[r2SCAN molecular dynamics] O/W(110) with 14.2 O per nm² added to the bare surface, one impact of a neutral 15 eV Ar atom, 0° incidence, targeted 0.1 Å from the highest atom, which is O, passing 0.11 Å from O 1.2 Å over the top and 1.60 Å from W level with the top, 0 K slab (remark: one trajectory, not a mean): kinetic energy of the atoms that stay (at the run's end, after 333 fs) = 3.59 eV, gain in potential energy (at the run's end, after 333 fs) = 5.60 eV, energy carried off by the damping that stands for the surrounding solid (at the run's end, after 333 fs) = 1.81 eV
[rev-vdW-DF2] RhCl3* ⟶ RhCl2* + Cl* on a 20.2 nm⁻² Rh-precovered, Si-terminated RhSi(011) surface (MnP type, b < a < c), in-plane cell area 1.58 nm² (remark: this method missed its lab check on clean surfaces' barriers; an adsorbed state may be short-lived; it may split as it lands; the saddle is mainly another motion than the bond's breaking): activation barrier from the adsorbed reactant = 0.21 eV
[r2SCAN ΔSCF on r2SCAN+rVV10 geometries] clean, dimerized Si0.5Ge0.5(100) with p(2x2) dimer buckling, surface Si atom (bonded to 2 Si and Ge, and to O of the adsorbate; 0.7 Å below the adsorbate-free surface's top heavy atom) beside intact adsorbed EtOH, coverage 0.82 × 10¹⁴ cm⁻² (remark: one random arrangement of the alloy): core-level Si 2p3/2 binding energy (from the vacuum level of the adsorbate-free surface, calibrated to one measured line) = 105.04 eV, core-level Si 2p3/2 binding-energy shift (relative to the substrate's own line) = 0.83 eV, initial-state part of the Si 2p3/2 shift (relative to the substrate's own line) = 0.65 eV, final-state (screening) part of the Si 2p3/2 shift (relative to the substrate's own line) = 0.18 eV
[hybrid DFT (HSE06)] C dangling bond (backed by three C, a C on a Si site of the top layer) with added NH2 near the interface of SiO2 on the polar faces of 4H-SiC (model 4), 1.1 Å from the SiO2/4H-SiC(0001) Si-face interface (interface 1), on the 4H-SiC side (remark: one site in one model; a lower structure may be missing; the defect moves or rebonds away from this site; its depth differs with its charge; this method missed its lab check): transition level above valence band of 4H-SiC (+1/0) = 0.58 eV